DD-PBE0 on HSE06 geometries gives the O-Sc pair (O_C–Sc_Si) in 4H-silicon carbide (4H polytype, charge 0, spin 1/2, on the hexagonal site of C and the quasi-cubic site of Si, about C1 symmetry, nucleus: Si with 4 C at 1.87 to 1.89 Å, 2.92 Å from the atom with the most spin) (remark: the isotropic part lacks core polarization) an isotropic hyperfine constant a(²⁹Si) of -48.8 MHz and an axial component b of the ²⁹Si hyperfine tensor (A∥ = a + 2b) of -3.24 MHz.
PBEsol on HSE06 geometries predicts that Pt on Si's site next to Sn on Si's site in diamond cubic Si (Fd-3m) (charge -1, spin 1/2, about C1 symmetry, nucleus: Si with 4 Si at 2.31 to 2.36 Å, 3.88 Å from the atom with the most spin) (remark: not a gapped ground state in this method; sensitive to the k-mesh; the isotropic part lacks core polarization) has an isotropic hyperfine constant a(²⁹Si) of -21.8 MHz and an axial component b of the ²⁹Si hyperfine tensor (A∥ = a + 2b) of -1.02 MHz.